CdSc2Zr [P4/mmm] | N12 | volume: 22 Å³/atom
hexagonal Ba9Te2SeC9 [P-62m, #189] | SCAN+rVV10 (remark: doubtful: it includes the strain energy of another functional's geometry) | energy of formation: -0.6 eV/atom
monoclinic Ca2ZnNSb [P21/m, #11] | r2SCAN | volume: 22 Å³/atom
URhGa5 [P4/mmm], +1.6% uniaxial strain along [100] | HSE06 | density of states within about 0.2 eV of the Fermi level: 0.415 states/eV per atom | energy relative to the unstrained cell: 1.479 meV/atom | uniaxial stress, positive in tension: 2.530 GPa
Ca2MgO3 [Immm] | M08-SO | computed band gap: 8.3 eV
tetragonal CS2 [P42/mnm, #136] | r2SCAN+rVV10+SOC | volume: 26 Å³/atom
trigonal SnZnS2 [P3m1, #156] | rev-vdW-DF2 | density: 4.343 g/cm³ | mean distance to the nearest neighbour: 2.461 Å | lattice constant a: 3.823 Å | lattice constant c: 15.00 Å | mean distance from the S site to its 3 nearest neighbours: 2.461 Å
rhombohedral RbInBiH [R3m, #160] | HSE06 | computed band gap: 0.4 eV